Simulation summary

We ran r2SCAN on Mg₄HfN₄ (P3̄m1, #164) and found that its density is 4.90 g/cm3, its energy relative to the most stable decomposition products is 252 meV atom⁻¹, its cohesive energy (E_coh) is 4.60 eV/atom and its density of states at the Fermi energy is 0.25 per eV per atom.